Zn at the Σ = 9 (114)[1-10] symmetric tilt grain boundary in fcc Rh, substituting for Rh, 0.82 solute atoms per nm²; r2SCAN; minimum Zn-Rh distance 2.66 Å; Bader charge on the zinc solute 0.54 e; grain boundary expansion relative to the clean boundary, measured along the boundary normal 0.01 Å